First-principles data

[scalar-relativistic r²SCAN] pair of neutral Mo and Au atoms in vacuum, lowest electronic state found: energy of the next electron configuration found above the lowest (1.4 Å apart) = 0.02 eV, energy of the next electron configuration found above the lowest (1.5 Å apart) = 0.14 eV, energy of the next electron configuration found above the lowest (1.6 Å apart) = 0.65 eV
[scalar-relativistic r²SCAN] an isolated pair of neutral Mo and Pd atoms, lowest electronic state found: energy of the next electron configuration found above the lowest (1.3 Å apart) = 0.31 eV, energy of the next electron configuration found above the lowest (1.4 Å apart) = 0.48 eV, energy of the next electron configuration found above the lowest (1.5 Å apart) = 0.43 eV, energy of the next electron configuration found above the lowest (1.6 Å apart) = 0.07 eV, energy of the next electron configuration found above the lowest (1.8 Å apart) = 0.08 eV, energy of the next electron configuration found above the lowest (2 Å apart) = 0.18 eV
[scalar-relativistic r²SCAN] pair of neutral Nb and Hg atoms in vacuum, lowest electronic state found: energy of the next electron configuration found above the lowest (0.9 Å apart) = 0.05 eV, energy of the next electron configuration found above the lowest (1 Å apart) = 0.24 eV, energy of the next electron configuration found above the lowest (1.1 Å apart) = 0.38 eV, energy of the next electron configuration found above the lowest (1.2 Å apart) = 0.43 eV, energy of the next electron configuration found above the lowest (1.3 Å apart) = 0.62 eV, energy of the next electron configuration found above the lowest (1.4 Å apart) = 0.93 eV
[scalar-relativistic r²SCAN] pair of neutral Sn and La atoms in vacuum, lowest electronic state found: energy of the next electron configuration found above the lowest (1.5 Å apart) = 0.71 eV, energy of the next electron configuration found above the lowest (1.6 Å apart) = 0.01 eV, energy of the next electron configuration found above the lowest (1.8 Å apart) = 0.22 eV, energy of the next electron configuration found above the lowest (2 Å apart) = 0.45 eV, energy of the next electron configuration found above the lowest (2.2 Å apart) = 0.90 eV, energy of the next electron configuration found above the lowest (2.4 Å apart) = 0.53 eV
[scalar-relativistic r²SCAN] pair of neutral Ga and Nb atoms in vacuum, lowest electronic state found: energy of the next electron configuration found above the lowest (1.6 Å apart) = 0.61 eV, energy of the next electron configuration found above the lowest (1.8 Å apart) = 0.28 eV, energy of the next electron configuration found above the lowest (2 Å apart) = 0.16 eV, energy of the next electron configuration found above the lowest (2.2 Å apart) = 0.43 eV, energy of the next electron configuration found above the lowest (2.4 Å apart) = 0.63 eV
[scalar-relativistic r²SCAN] pair of neutral Nb and Os atoms in vacuum, lowest electronic state found: energy of the next electron configuration found above the lowest (1.1 Å apart) = 0.15 eV, energy of the next electron configuration found above the lowest (1.2 Å apart) = 0.03 eV, energy of the next electron configuration found above the lowest (1.3 Å apart) = 0.25 eV, energy of the next electron configuration found above the lowest (1.4 Å apart) = 0.50 eV, energy of the next electron configuration found above the lowest (1.5 Å apart) = 0.71 eV, energy of the next electron configuration found above the lowest (1.6 Å apart) = 0.52 eV
[scalar-relativistic r²SCAN] pair of neutral Be and Sr atoms in vacuum, lowest electronic state found: energy of the next electron configuration found above the lowest (1 Å apart) = 1 eV, energy of the next electron configuration found above the lowest (1.1 Å apart) = 0.89 eV, energy of the next electron configuration found above the lowest (1.2 Å apart) = 0.80 eV, energy of the next electron configuration found above the lowest (1.3 Å apart) = 0.76 eV, energy of the next electron configuration found above the lowest (1.4 Å apart) = 0.75 eV, energy of the next electron configuration found above the lowest (1.5 Å apart) = 0.64 eV
[scalar-relativistic r²SCAN] pair of neutral Zn and Zr atoms in vacuum, lowest electronic state found: energy of the next electron configuration found above the lowest (0.3 Å apart) = 0.44 eV, energy of the next electron configuration found above the lowest (0.4 Å apart) = 0.21 eV, energy of the next electron configuration found above the lowest (0.9 Å apart) = 0.93 eV, energy of the next electron configuration found above the lowest (1 Å apart) = 0.77 eV, energy of the next electron configuration found above the lowest (1.1 Å apart) = 0.54 eV, energy of the next electron configuration found above the lowest (1.2 Å apart) = 0.29 eV
[scalar-relativistic r²SCAN] pair of neutral W and Au atoms in vacuum, lowest electronic state found: energy of the next electron configuration found above the lowest (1.8 Å apart) = 0.66 eV, energy of the next electron configuration found above the lowest (2 Å apart) = 0.91 eV, energy of the next electron configuration found above the lowest (2.2 Å apart) = 0.84 eV, energy of the next electron configuration found above the lowest (2.4 Å apart) = 0.80 eV
[scalar-relativistic r²SCAN] an isolated pair of neutral Fe and W atoms, lowest electronic state found: energy of the next electron configuration found above the lowest (0.3 Å apart) = 0.01 eV, energy of the next electron configuration found above the lowest (0.4 Å apart) = 0.22 eV, energy of the next electron configuration found above the lowest (0.45 Å apart) = 0.32 eV, energy of the next electron configuration found above the lowest (0.5 Å apart) = 0.35 eV, energy of the next electron configuration found above the lowest (0.6 Å apart) = 0.04 eV, energy of the next electron configuration found above the lowest (0.7 Å apart) = 0.38 eV
[scalar-relativistic r²SCAN] pair of neutral Ge and Sn atoms in vacuum, lowest electronic state found: energy of the next electron configuration found above the lowest (2.2 Å apart) = 0.41 eV
[scalar-relativistic r²SCAN] an isolated pair of neutral V and Ta atoms, lowest electronic state found: energy of the next electron configuration found above the lowest (0.3 Å apart) = 0.77 eV, energy of the next electron configuration found above the lowest (0.35 Å apart) = 0.01 eV, energy of the next electron configuration found above the lowest (0.4 Å apart) = 0.93 eV, energy of the next electron configuration found above the lowest (1.3 Å apart) = 0.88 eV, energy of the next electron configuration found above the lowest (1.4 Å apart) = 0.11 eV, energy of the next electron configuration found above the lowest (1.5 Å apart) = 0.53 eV
[scalar-relativistic r²SCAN] pair of neutral Fe and Pb atoms in vacuum, lowest electronic state found: energy of the next electron configuration found above the lowest (0.35 Å apart) = 0.10 eV, energy of the next electron configuration found above the lowest (0.4 Å apart) = 0.05 eV, energy of the next electron configuration found above the lowest (0.45 Å apart) = 0.85 eV, energy of the next electron configuration found above the lowest (0.7 Å apart) = 0.29 eV, energy of the next electron configuration found above the lowest (0.8 Å apart) = 0.97 eV, energy of the next electron configuration found above the lowest (0.9 Å apart) = 0.49 eV
[scalar-relativistic r²SCAN] an isolated pair of neutral Tc and Ag atoms, lowest electronic state found: energy of the next electron configuration found above the lowest (0.9 Å apart) = 0.78 eV, energy of the next electron configuration found above the lowest (1 Å apart) = 0.55 eV, energy of the next electron configuration found above the lowest (1.1 Å apart) = 0.28 eV, energy of the next electron configuration found above the lowest (1.2 Å apart) = 0.11 eV, energy of the next electron configuration found above the lowest (1.3 Å apart) = 0.14 eV, energy of the next electron configuration found above the lowest (1.4 Å apart) = 0.32 eV
[scalar-relativistic r²SCAN] pair of neutral Na and La atoms in vacuum, lowest electronic state found: energy of the next electron configuration found above the lowest (1.2 Å apart) = 0.14 eV, energy of the next electron configuration found above the lowest (1.3 Å apart) = 0.17 eV, energy of the next electron configuration found above the lowest (1.4 Å apart) = 0.02 eV, energy of the next electron configuration found above the lowest (1.5 Å apart) = 0.10 eV, energy of the next electron configuration found above the lowest (1.6 Å apart) = 0.02 eV, energy of the next electron configuration found above the lowest (1.8 Å apart) = 0.07 eV
[scalar-relativistic r²SCAN] an isolated pair of neutral B and Mo atoms, lowest electronic state found: energy of the next electron configuration found above the lowest (0.3 Å apart) = 0.31 eV, energy of the next electron configuration found above the lowest (0.6 Å apart) = 0.95 eV, energy of the next electron configuration found above the lowest (0.7 Å apart) = 0.64 eV, energy of the next electron configuration found above the lowest (0.8 Å apart) = 0.38 eV, energy of the next electron configuration found above the lowest (0.9 Å apart) = 0.14 eV, energy of the next electron configuration found above the lowest (1.2 Å apart) = 0.24 eV
[scalar-relativistic r²SCAN] pair of neutral Pd and Hf atoms in vacuum, lowest electronic state found: energy of the next electron configuration found above the lowest (1.5 Å apart) = 0.24 eV, energy of the next electron configuration found above the lowest (1.6 Å apart) = 0.23 eV, energy of the next electron configuration found above the lowest (1.8 Å apart) = 0.22 eV, energy of the next electron configuration found above the lowest (2 Å apart) = 0.23 eV, energy of the next electron configuration found above the lowest (2.2 Å apart) = 0.61 eV
[scalar-relativistic r²SCAN] pair of neutral Sn and Pt atoms in vacuum, lowest electronic state found: energy of the next electron configuration found above the lowest (1.5 Å apart) = 0.57 eV
[scalar-relativistic r²SCAN] pair of neutral Ti and Se atoms in vacuum, lowest electronic state found: energy of the next electron configuration found above the lowest (0.9 Å apart) = 0.38 eV, energy of the next electron configuration found above the lowest (1 Å apart) = 0.17 eV, energy of the next electron configuration found above the lowest (1.1 Å apart) = 0.26 eV, energy of the next electron configuration found above the lowest (1.2 Å apart) = 0.57 eV, energy of the next electron configuration found above the lowest (1.3 Å apart) = 0.36 eV, energy of the next electron configuration found above the lowest (1.4 Å apart) = 0.61 eV
[scalar-relativistic r²SCAN] pair of neutral Re and Pb atoms in vacuum, lowest electronic state found: energy of the next electron configuration found above the lowest (0.45 Å apart) = 0.79 eV, energy of the next electron configuration found above the lowest (1.3 Å apart) = 0.90 eV, energy of the next electron configuration found above the lowest (1.4 Å apart) = 0.04 eV, energy of the next electron configuration found above the lowest (1.6 Å apart) = 0.39 eV, energy of the next electron configuration found above the lowest (1.8 Å apart) = 0.64 eV
[scalar-relativistic r²SCAN] pair of neutral Si and Co atoms in vacuum, lowest electronic state found: energy of the next electron configuration found above the lowest (1.3 Å apart) = 0.62 eV, energy of the next electron configuration found above the lowest (1.4 Å apart) = 0.28 eV, energy of the next electron configuration found above the lowest (1.5 Å apart) = 0.15 eV, energy of the next electron configuration found above the lowest (1.6 Å apart) = 0.39 eV, energy of the next electron configuration found above the lowest (1.8 Å apart) = 0.52 eV, energy of the next electron configuration found above the lowest (2 Å apart) = 0.47 eV
[scalar-relativistic r²SCAN] pair of neutral Se and Rb atoms in vacuum, lowest electronic state found: energy of the next electron configuration found above the lowest (2.4 Å apart) = 0.66 eV
[scalar-relativistic r²SCAN] pair of neutral Ta and Bi atoms in vacuum, lowest electronic state found: energy of the next electron configuration found above the lowest (0.45 Å apart) = 0.18 eV, energy of the next electron configuration found above the lowest (1 Å apart) = 0.83 eV, energy of the next electron configuration found above the lowest (1.1 Å apart) = 0.02 eV, energy of the next electron configuration found above the lowest (1.2 Å apart) = 0.24 eV, energy of the next electron configuration found above the lowest (1.3 Å apart) = 0.05 eV, energy of the next electron configuration found above the lowest (1.4 Å apart) = 0.61 eV
[scalar-relativistic r²SCAN] isolated neutral N–N diatomic system, lowest electronic state found: energy of the next electron configuration found above the lowest (0.05 Å apart) = 0.28 eV, energy of the next electron configuration found above the lowest (0.07 Å apart) = 0.98 eV, energy of the next electron configuration found above the lowest (0.125 Å apart) = 0.94 eV, energy of the next electron configuration found above the lowest (0.15 Å apart) = 0.60 eV, energy of the next electron configuration found above the lowest (0.2 Å apart) = 0.18 eV, energy of the next electron configuration found above the lowest (0.25 Å apart) = 0.05 eV
[scalar-relativistic r²SCAN] an isolated pair of neutral Ti and Cd atoms, lowest electronic state found: energy of the next electron configuration found above the lowest (2.2 Å apart) = 0.36 eV, energy of the next electron configuration found above the lowest (2.4 Å apart) = 0.23 eV, energy of the next electron configuration found above the lowest (2.6 Å apart) = 0.15 eV
[scalar-relativistic r²SCAN] pair of neutral B and Hf atoms in vacuum, lowest electronic state found: energy of the next electron configuration found above the lowest (0.8 Å apart) = 0.22 eV, energy of the next electron configuration found above the lowest (0.9 Å apart) = 0.09 eV, energy of the next electron configuration found above the lowest (1 Å apart) = 0.32 eV, energy of the next electron configuration found above the lowest (1.1 Å apart) = 0.54 eV, energy of the next electron configuration found above the lowest (1.2 Å apart) = 0.92 eV, energy of the next electron configuration found above the lowest (1.5 Å apart) = 0.65 eV
[scalar-relativistic r²SCAN] an isolated pair of neutral O and Sn atoms, lowest electronic state found: energy of the next electron configuration found above the lowest (0.45 Å apart) = 0.87 eV, energy of the next electron configuration found above the lowest (0.5 Å apart) = 0.67 eV, energy of the next electron configuration found above the lowest (0.6 Å apart) = 0.74 eV, energy of the next electron configuration found above the lowest (1 Å apart) = 0.65 eV, energy of the next electron configuration found above the lowest (1.1 Å apart) = 0.81 eV
[scalar-relativistic r²SCAN] pair of neutral N and Os atoms in vacuum, lowest electronic state found: energy of the next electron configuration found above the lowest (1.1 Å apart) = 0.60 eV, energy of the next electron configuration found above the lowest (1.2 Å apart) = 0.13 eV, energy of the next electron configuration found above the lowest (1.3 Å apart) = 0.19 eV, energy of the next electron configuration found above the lowest (1.4 Å apart) = 0.41 eV, energy of the next electron configuration found above the lowest (1.5 Å apart) = 0.56 eV
[scalar-relativistic r²SCAN] pair of neutral Co and Lu atoms in vacuum, lowest electronic state found: energy of the next electron configuration found above the lowest (1.4 Å apart) = 0.83 eV, energy of the next electron configuration found above the lowest (1.5 Å apart) = 0.94 eV, energy of the next electron configuration found above the lowest (1.8 Å apart) = 0.91 eV, energy of the next electron configuration found above the lowest (2 Å apart) = 0.13 eV
[scalar-relativistic r²SCAN] pair of neutral B and Ir atoms in vacuum, lowest electronic state found: energy of the next electron configuration found above the lowest (1.3 Å apart) = 0.57 eV, energy of the next electron configuration found above the lowest (1.4 Å apart) = 0.20 eV, energy of the next electron configuration found above the lowest (1.5 Å apart) = 0.11 eV
[scalar-relativistic r²SCAN] an isolated pair of neutral Ga and Lu atoms, lowest electronic state found: energy of the next electron configuration found above the lowest (0.35 Å apart) = 0.11 eV, energy of the next electron configuration found above the lowest (0.6 Å apart) = 0.70 eV, energy of the next electron configuration found above the lowest (0.8 Å apart) = 0.67 eV, energy of the next electron configuration found above the lowest (0.9 Å apart) = 0.07 eV, energy of the next electron configuration found above the lowest (1 Å apart) = 0.35 eV, energy of the next electron configuration found above the lowest (1.1 Å apart) = 0.51 eV
[scalar-relativistic r²SCAN] an isolated pair of neutral Mg and Sc atoms, lowest electronic state found: energy of the next electron configuration found above the lowest (1.2 Å apart) = 0.81 eV, energy of the next electron configuration found above the lowest (1.3 Å apart) = 0.55 eV, energy of the next electron configuration found above the lowest (1.4 Å apart) = 0.29 eV, energy of the next electron configuration found above the lowest (1.6 Å apart) = 0.04 eV, energy of the next electron configuration found above the lowest (1.8 Å apart) = 0.25 eV, energy of the next electron configuration found above the lowest (2 Å apart) = 0.53 eV